Computed values

bare diamond(100), with symmetric dimers (2×1), C atom (in C2H3O2; bonded to 2 O and C, and to C of the surface) of reacted acetic acid (split into C2H3O2 (on C) and H (on C)), coverage 0.99 per nm² by r2SCAN+rVV10 (remark: other products may be lower) -> min. C-O bond distance 1.45 Å, length of the longest carbon–oxygen bond 1.48 Å, r(C-C) 1.49 Å, C–C bond length to the surface 1.54 Å, Δz above the uppermost heavy atom of the adsorbate-free surface 1.5 Å